DFT results

r²SCANh run on SrBiO2I in No. 63 finished: calculated minimum vertical gap between the valence and conduction bands = 4.39 eV, mass per unit volume = 6.53 g/cm^3
r²SCAN+rVV10 run on antiperovskite Fe3RhN in Pm-3m finished: mass per unit volume = 8.43 g/cm^3, energy above the convex hull of competing phases = 28 meV atom⁻¹, cohesive energy Ec = 5.23 eV per atom, N(EF) = 0.61 per eV per atom
DFT (r2SCAN) run on Nb2MnCo2Ga in No. 166 finished: calculated energy band gap = 0.00 eV
DFT-PBE run on KInSn2S6 in P-31m finished: formation enthalpy = -0.64 eV per atom
DFT (r2SCAN) run on Mn7MoO12 in No. 160 finished: maximum on-site magnetic moment = 4.26 μ_B, saturation magnetization = 0.00 T, Fermi-level spin polarization magnitude = 0.0 %, FM stabilisation energy against the most favourable competing order = -9 meV per magnetic atom
DFT-PBE run on SrFe2O6 in P-31m finished: calculated minimum vertical gap between the valence and conduction bands = 0.97 eV
DFT (r2SCAN) run on Fe2CoAs in No. 216 finished: magnetic moment = 1.51 Bohr magnetons per atom
DFT (r2SCAN) run on TiFeAs in No. 216 finished: atomic volume = 15.3 Å^3/atom
r²SCAN+rVV10 run on NiMnO3 in Cmcm (remark: the magnetic order is undecided) finished: maximum on-site magnetic moment = 2.68 μ_B, saturation magnetization = 0.00 T, Fermi-level spin polarization magnitude = 0.0 %, FM stabilisation energy against the most favourable competing order = -53 meV per magnetic atom [experiment: NiMnO3 (R-3): ordered moment 2.2 μB (for Mn, neutron diffraction); NiMnO3 (ilmenite, R-3): saturation magnetisation 0.126 T (298 K)]
r²SCAN+U run on MnVF6 in Imma finished: mass per unit volume = 2.55 g/cm^3, N(EF) = 0.294 per eV per atom
r²SCAN+rVV10 run on La2TeBr2 in No. 166 finished: magnetic moment = 0.00 Bohr magnetons per atom
DFT (r2SCAN) run on Pd2CdTl in No. 123 finished: formation enthalpy = -0.29 eV per atom
diffusion Monte Carlo on cohesion (with LDA's fixed nodes) run on Be7P2Se4 in No. 115 finished: atomisation energy per atom calculated with diffusion QMC = 3.84 eV per atom
DFT-PBE run on Na3AlAs2 in No. 72, without spin polarization finished: mass per unit volume = 2.74 g/cm^3, cohesive energy Ec = 2.62 eV per atom [experiment: Na3AlAs2 (orthorhombic, Ibam): density 2.8 g/cm³ (calculated from lattice parameters, X-ray)]
r²SCAN+rVV10 run on tantalum oxytrifluoride in No. 82 finished: calculated energy band gap = 5.09 eV
DFT (r2SCAN) run on ZrReP in No. 189 finished: magnetic moment = 0.00 Bohr magnetons per atom
DFT-PBE run on CsPbVS4 in I222 finished: atomic volume = 37.5 Å^3/atom
r²SCAN+rVV10 run on (H3O)Na2(HF)(HF2)2F in No. 12 finished: atomic volume = 10.2 Å^3/atom
hybrid DFT (HSE06) run on metaboric acid in No. 4 finished: calculated minimum vertical gap between the valence and conduction bands = 8.53 eV
r²SCAN+rVV10 run on CsMnFeP2 in Cmme finished: mass per unit volume = 4.47 g/cm^3, energy above the convex hull of competing phases = -33 meV atom⁻¹, cohesive energy Ec = 3.87 eV per atom
DFT (r2SCAN) run on Zr3Pd in No. 121 finished: magnetic moment = 0.00 Bohr magnetons per atom
DFT (r2SCAN) run on CdSbO2Cl in No. 14 finished: magnetic moment = 0.00 Bohr magnetons per atom
DFT (r2SCAN) run on Mn7O8(AsO4) in No. 115 finished: formation enthalpy = -1.80 eV per atom
DFT (r2SCAN) run on ThNiSb in P-62m finished: mass per unit volume = 10.07 g/cm^3, cohesive energy Ec = 5.05 eV per atom, N(EF) = 0.928 per eV per atom
DFT-PBE run on NiHfTa2O8 in No. 8 finished: atomic volume = 13.8 Å^3/atom
DFT (r2SCAN) run on Ce2Rh2In in No. 127 finished: atomic volume = 21.6 Å^3/atom
hybrid DFT (HSE06) run on thallium monotelluride in No. 140 finished: formation enthalpy = -0.26 eV per atom
r²SCAN+rVV10 run on EuCdSb2 in No. 139 finished: mass per unit volume = 7.65 g/cm^3, energy above the convex hull of competing phases = 0 meV atom⁻¹, cohesive energy Ec = 3.05 eV per atom, N(EF) = 0.39 per eV per atom
DFT-PBE run on NaCu2TaS4 in No. 40 finished: atomic volume = 26.1 Å^3/atom
DFT (r2SCAN) run on Sc6Be16Ge7 in P-6 finished: mass per unit volume = 4.02 g/cm^3, energy above the convex hull of competing phases = 62 meV atom⁻¹, cohesive energy Ec = 4.23 eV per atom, N(EF) = 0.31 per eV per atom
r²SCAN+rVV10 run on NaFe4S4 in No. 65 finished: formation enthalpy = -0.62 eV per atom
DFT (r2SCAN) run on EuB2O3F2 in No. 185 finished: calculated minimum vertical gap between the valence and conduction bands = 2.34 eV